DFT results

DFT-HSE06 predicts that the (1 1 0) surface of In5AgMg4 (P4/mmm) (d_slab = 9.1 Å) has a vacuum work function of 4.04 eV. PET-OMat-S (machine-learned potential) gives HgMgZn2Te4 (Pm) a formation energy from the elements of -0.49 eV atom⁻¹.